Calculated properties

crystal  symmetry  case  method  remark  result
CoSi2  Fm-3m  added Ar atom, having taken the site of one Co, which it pushed off  RPBE + defect scattering theory  not checked against measurements; less reliable, as a host atom has left its site; probably only metastable against splitting into two defects  dilute-limit defect resistivity per at.% 25.6 μΩ cm per at.%
conversion of Ni(PF3)4(g) + 2 SiH2I2(g) into NiSi(s) + SiI4(g) + 4 PF3(g) + 2 H2(g)  -  -  r²SCAN+rVV10//rev-vdW-DF2  this method missed its lab check, putting depositions too far uphill  electronic energy of reaction 1.55 eV; Gibbs free energy change at 200 °C for gaseous reactants and products each at 1 bar -1.36 eV; Gibbs free energy change at 300 °C for gaseous reactants and products each at 1 bar -1.90 eV; Gibbs free energy change at 400 °C for gaseous reactants and products each at 1 bar -2.44 eV
α-cristobalite SiO2(101) with 4.9 single silanols per nm²  -  reaction O-Sb(OEt)2* + H → O-Sb(OEt)* + EtOH (ligand's removal by a hydrogen atom; following O-H* + Sb(OEt)3 → O-Sb(OEt)2* + EtOH; the grafted Sb is bonded to one O of the surface), 1.63 nm² cell  ωB97M-V//r²SCAN+rVV10  not checked against measurements; a lower path may exist  Ea (relative to the adsorbed state) 0.66 eV; apparent activation energy (TS relative to the separated reactants) 0.70 eV; reverse barrier from the adsorbed products 2.31 eV; energetic span of the reaction path, desorption included (largest rise from any state to a later one) 0.81 eV
SiO2/Si(111)  -  Si atom (bonded to 4 O at 1.61 to 1.63 Å; 3.4 Å from the defect's centre; 1.7 Å into the amorphous SiO2 from the interface) at interstitial H (charge -1; 2.4 Å into the amorphous SiO2 from the interface) in a stack  HSE06 ΔSCF  atoms' shifts narrowly missed their lab check; one small model of the interface; a bond of the stack has broken; the frozen core made Si's shifts 12% too large in test molecules  XPS binding-energy shift of Si 2p from the same atom's defect-free value -0.31 eV
reaction Ni(iPr-amd)* + H* → Ni* + HiPr-amd* on Al-terminated NiAl(100)  -  HiPr-amd: N,N'-diisopropylacetamidine, iPr-amd: N,N'-diisopropylacetamidinate  optB88-vdW//rev-vdW-DF2  this method puts whole depositions too far uphill  reaction energy for separately adsorbed reactants and products 0.22 eV
Si–Si bond-breaking reaction between OH⁻ and SiF3-Si(GeH3)3, a cluster model for SiGe, in water  -  3 additional explicit H₂O, etchant at 1 mol L⁻¹, associative reaction path  LC-ωPBE-D3(BJ)/SMD//B3LYP-D4  this method missed its lab check  Gibbs free energy of the fourth transition state (H transfer) relative to the separated reactants at 25 °C -22.9 kJ mol⁻¹; relative free energy of the product complex (PC) at 25 °C, with the sum of the isolated reactants set to zero -155.1 kJ mol⁻¹
bond cleavage in CH3OH* to yield CH2OH* and H* on Ru(10-15) with an acetylacetonate adlayer of 1.8 ligands nm⁻²  -  1.69 nm² cell, acac: acetylacetonate  harmonic transition-state theory on RPBE//rev-vdW-DF2  any barrier to entering the layer is left out  decadic logarithm of the reactive sticking coefficient at 300 °C in the absence of blocking by the layer -8.0
the gas-phase ligand exchange SiH3F + BH3 → SiH4 + BH2F  -  -  PBE0-D3(BJ)//ωB97X-D3(BJ)  not checked against measurements  enthalpy change from reactants to products at 298 K -31.6 kJ mol⁻¹